W$_3$Au (space group No. 223), uniaxially strained by +1.6% along [111], zero transverse strain by v2-sregTM (remark: doubtful) => density of states N(E) averaged over approximately E$_F$ ± 0.2 eV 0.643 states/eV per atom
Ni$_5$InCu$_4$Bi$_2$ (space group No. 8), using the Ni$_5$AgCu$_4$Bi$_2$ cell parameters by HISS => calculated band gap E$_g$ 0.00 eV
Ti$_3$NbSi$_2$ (space group No. 42) by LDA => density of states N(E) averaged over approximately E$_F$ ± 0.4 eV 0.623 states/eV per atom
Mo2Co3Si4 (space group Imm2), +2.4% biaxial strain in the (001) plane by r2SCAN => a-axis lattice constant 3.939 Å, b lattice parameter 11.87 Å, lattice parameter c 5.362 Å, mass density 6.373 g/cm^3, average nearest-neighbor distance 2.369 Å, shortest Mo–X distance (X in the first shell) 2.377 Å
Ba$_2$IrPtIn$_4$ (space group No. 38) by vdW-DF-C09 (remark: doubtful) => density of states N(E) averaged over approximately E$_F$ ± 0.2 eV 0.426 states/eV per atom
Co$_4$PdMn (space group No. 8) by PBEsol (remark: doubtful) => calculated band gap E$_g$ 0.00 eV
Sr4Zr3O10 (space group I4/mmm), +3% uniaxial strain along [100] by SevenNet-l3i5+D3(BJ) (machine-learned potential) => average volume per atom 15.3 Å3/atom
SbInF$_6$ (space group No. 148) by sX-LDA (remark: doubtful: it relaxed to a cell whose proportions differ from the given one's by over 8%) => average volume per atom 17.8 Å3/atom